Simulation summary

At the r2SCAN+D3(BJ)-ATM level, Na3TaSe2S2 (Fmm2) shows an energy of mixing from Na3TaS4 and Na3TaSe4 in the I-42m structure of 0.606 meV/atom.
At the PBEsol+DMFT level, RbAg₂RhF₆ (R3̄) shows a largest lasting moment of a d shell in the paramagnet of 0.035 μB and a largest instantaneous moment of a d shell of 0.802 μB.
At the r2SCAN level, stannic selenide (SnSe₂) (Pbcn) (remark: without LO-TO splitting) shows a top optical phonon of 208 cm-1.
At the HSE06 level, Ir₇Cu (Fm3̄m) shows a computed band gap of 0.00 eV.
According to PBEsol, Cs₂ZrCl₄Br₂ (C2/m) has a bulk modulus of 12 GPa.
According to PBEsol, GeMg₄SeTe₄ (I4/mmm) (under 4 GPa) (remark: doubtful) has a mean electronic relative permittivity of 14.34 and a long-wavelength refractive index (mean over directions) of 3.787.
According to PET-OMAD-S (machine-learned potential), VIr2Rh (P4/mmm) (-2% biaxial strain in the (110) plane) has an energy relative to the unstrained cell of 23.16 meV/atom and a mean in-plane stress, positive in tension of -14.48 GPa.
According to PET-MAD-S 1.6 (machine-learned potential), Pb3Ge5 (R3m) has an elastic constant C44 of 10.32 GPa, a Poisson's ratio (Hill average) of 0.348, a longitudinal speed of sound in a polycrystal of 2.746 km/s, a transverse speed of sound in a polycrystal of 1.325 km/s and an elastic Debye temperature of 144.6 K.
At the PBEsol level, ordered Sc₀.₅Al₀.₅N (P4̄m2) (under 3 GPa) shows a computed band gap of 2.03 eV.
At the r2SCAN level, ZrSiC₂ (P3m1) (-1.2% equibiaxial strain in (0001)) shows a strain normal to the (0001) plane of 1.147 %.
According to PET-OMat-S (machine-learned potential), Ru₂Ir₂Co (Immm) has a volume of 13.5 Å³/atom.
According to OFR2, Ti2WC2 (R3m) has an energy of formation of -0.75 eV/atom.